Calculated properties

DFT (LDA) run on ordered PtS0.25Se1.25Te0.5 (P3m1) finished: density of states N(E) averaged over approximately EF ± 0.4 eV = 0.312 states/eV per atom
DFT (LDA) run on MnPt (P4/mmm), +4.5% [100]/[001] shear strain finished: density of states N(E) averaged over approximately EF ± 0.4 eV = 0.671 states/eV per atom, largest atomic spin magnetic moment = 3.414 μ_B [observed: unstrained MnPt (P4/mmm): ordered moment 4.3 μB (for Mn, neutron diffraction)]
r2SCAN+rVV10 run on PdSe2 (Pa-3), +0.8% biaxial strain parallel to (111) finished: density of states N(E) averaged over approximately EF ± 0.4 eV = 0.550 states/eV per atom
rev-vdW-DF2 run on Se2TaTe2W (P3m1) (remark: doubtful) finished: density of states N(E) averaged over approximately EF ± 0.4 eV = 0.456 states/eV per atom
DFT-PBEsol run on ordered Ge0.5Si4.5C2 (Cm), +1% biaxial strain parallel to (100) finished: density of states N(E) averaged over approximately EF ± 0.4 eV = 0.135 states/eV per atom, total energy per atom referenced to zero strain = 2.458 meV atom⁻¹, average in-plane normal stress (+ tensile, − compressive) = 2.804 GPa
DFT-PBEsol run on FePt3 (P4/mmm), at 4.5 GPa finished: density of states N(E) averaged over approximately EF ± 0.4 eV = 0.889 states/eV per atom, largest atomic spin magnetic moment = 3.279 μ_B [observed: FePt3 (Cu3Au type, Pm-3m) at ambient pressure: ordered moment 3.3 μB (for Fe, atomically ordered, neutron diffraction)]
DFT-PBEsol run on Au2CuSn3 (Cm), -2% biaxial strain parallel to (010) (remark: doubtful) finished: density of states N(E) averaged over approximately EF ± 0.4 eV = 0.363 states/eV per atom
DFT-r2SCAN run on Ti3Nb2VN6 (Amm2), +1.5% biaxial strain in the (001) plane finished: density of states N(E) averaged over approximately EF ± 0.4 eV = 0.454 states/eV per atom, total energy per atom referenced to zero strain = 8.780 meV atom⁻¹, average in-plane normal stress (+ tensile, − compressive) = 9.498 GPa